Simulation summary

Within rev-vdW-DF2, a single W_ad on clean W2N(001) (β-Mo2N type, tetragonal) (remark: the same calculation in r2SCAN+rVV10 missed its lab check on metal adatoms; the adatom is metastable, as it's lower once it enters or rearranges the surface; the surface is metastable, as it has a lower form) is found to have an energy change on adsorbing an isolated atom on the surface (negative if bound) of -6.369 eV.
the gas-phase reaction WCp2H2 → WCp2H + H was studied in a collision-limit estimate on ωB97M-V//PBE0-D3(BJ) (remark: not checked against measurements), where its log10 of an upper bound on the high-pressure rate constant in s⁻¹ at 200 °C equals -16.5, its log10 of an upper bound on the high-pressure rate constant in s⁻¹ at 300 °C equals -10.7 and its log10 of an upper bound on the high-pressure rate constant in s⁻¹ at 400 °C equals -6.5.
a cluster of 2 Ti atoms on the clean Ta termination of θ-TaN(0001) (lowest-energy flat-lying configuration) was studied in DFT (PBEsol), where its shortest Ti-Ti distance in the cluster equals 2.37 angstrom, its distance to the nearest surface Ta atom equals 2.55 angstrom, its Q_Bader of the cluster equals 0.75 e, its net spin magnetization of the cluster by Hirshfeld partitioning equals 0.0 Bohr magnetons and its metal–support adhesion energy of the whole cluster, with the free cluster held in its adsorbed shape (positive if bound) equals 8.76 eV.
Within r2SCAN with half a core hole, an O atom (of a hydroxyl; neighbours Ga at 1.90 Å (which has 4 O), Ga at 2.03 Å (5 O); H at 0.978 Å; 0.98 Å from the defect) at interstitial H (charge +1; as a hydroxyl; nearest metals Ga at 2.3 Å, Ga at 2.4 Å, In at 2.6 Å, Ga at 3.0 Å and Ga at 3.0 Å) in non-crystalline InGaZnO4 formed by cooling at 3 kelvin per picosecond (convolved with a 1 eV broadening function, energies calibrated on the observed peak of ZnO) (remark: not checked against measurements; a learned potential made the glass) is found to have a σ_peak (O K-edge absorption, 1st of 2 peaks) of 0.81 Mb and an absolute height of the 2nd of 2 peaks in the oxygen K-edge absorption spectrum of 1.77 Mb.